First-principles data

MoCoB [Pnma, No. 62] (r²SCAN geometry, b < a < c setting) was studied in LAK + Boltzmann transport with a constant mean free path (remark: the same calculation in r2SCAN missed its lab check), where its ordinary weak-field Hall coefficient at 295 K (negative if electron-like) (field along a) equals 6.29 ×10⁻¹⁰ m³/C, its ordinary weak-field Hall coefficient at 295 K (negative if electron-like) (field along b) equals 5.74 ×10⁻¹⁰ m³/C, its ordinary weak-field Hall coefficient at 295 K (negative if electron-like) (field along c) equals -5.38 ×10⁻¹⁰ m³/C and its ordinary weak-field Hall coefficient at 295 K (negative if electron-like) (averaged over directions) equals 2.21 ×10⁻¹⁰ m³/C. Within CCSD(T)//ωB97X-D3(BJ), gaseous TiCl2(OH) (name: dichloro(hydroxo)titanium) (remark: not checked against measurements; a large triples correction) is found to have a vertical ionization energy of 8.70 eV and an adiabatic ionization energy of 8.45 eV.